According to DFT-r2SCAN, Sr3Sm2Si3O12 (space group Ia-3d) has a heat of formation of -3.37 eV atom⁻¹.